According to PET-OMat-S+D3(BJ) (machine-learned potential), a 2D form of ZrSnS3Se (space group Pmn2_1, #31) (1 monolayer) has a formation energy per atom of -0.90 eV/atom.
At the r2SCAN+rVV10 level, the (001) face of strontium tin sulfide (Sr2SnS3) (space group C2/c, #15) (7.9-Å-thick slab) shows a γ_surf of 0.56 J m⁻².
According to vdW-DF-C09, Co substituting for Ni in ZrNi4In (space group F-43m) (1 in 16) has an electronic density of states near the Fermi level (within about 0.4 eV) of 0.869 states/eV per atom.
According to MS-PBEl, a 2D form of Mo5Se9Te (space group Cm, #8) (2 layers thick) (remark: doubtful) has an electron affinity of 4.12 eV.
At the GGA-PBEsol level, Ba2SnPbOs2O12 (space group C2) shows an average volume per atom of 16.1 Å3/atom.
At the r²SCAN level, Va_Se^× (site 3 of 3) in Cd2Hg2SSe3 (space group Pm, #6) (32-atom supercell, referenced to the pure elements) shows a ΔEf of 2.06 eV.
At the r²SCAN level, the (100) face of hafnium telluride (Hf2Te3) (space group P2_1/m, #11) (13.9-Å-thick slab) shows a γ_surf of 0.56 J m⁻².
According to GGA-PBEsol, a (101)-oriented slab of Fe2Co2Pd intermetallic (ca. 11 Å thick, in the ordered crystal's own setting, outermost Co sites occupied by Pt) (remark: doubtful: the cells may differ in a second way, such as a distortion that only some of them made, so their differences needn't come from the stated change) has a net magnetic moment μ of 1.73 μ_B/atom.
At the GGA-PBEsol level, Ta2AgAl3 intermetallic (space group P6_3/mmc, #194) shows a lowest Γ-point phonon frequency excluding acoustic modes (imaginary reported as negative) of 87.70 cm-1.
According to GGA-PBEsol, Ge_Si^× (next to 2 Ge and 2 Sn) in SnGe4Si (space group P1, #1) (24-atom supercell, referenced to the pure elements) has a ΔEf of -0.09 eV.
According to optB86b-vdW, the (001) face of titanium niobium antimonide (TiNbSb) (space group P4/nmm, #129) (17.6-Å-thick slab) has a vacuum work function of 4.04 eV.
At the HSE level, Va_Zr^× (site 2 of 3) in zirconium tantalum tungsten carbide (Zr3TaWC5) (space group Cm, #8) (supercell of 30 atoms) shows an electronic density of states near the Fermi level (within about 0.4 eV) of 0.225 states/eV per atom.
At the r²SCAN level, the (010) face of Ni7Zn3 intermetallic (space group C2/m, #12) (3.6-Å-thick slab) (remark: doubtful) shows a γ_surf of 2.04 J m⁻².
At the TM level, the Ba4N2HBr(11-20) surface (space group R-3m, #166) (8.0-Å-thick slab) shows an electron affinity of 1.36 eV.
At the GGA-PBEsol level, the (11-20) surface of Sc3HfSn2C2 (space group P3m1) (5.0 Å film) shows a vacuum work function of 3.32 eV.
At the GGA-PBEsol level, the orthorhombic magnesium tin nitride(100) surface (11.8-Å-thick slab) shows an ionization potential of 4.79 eV.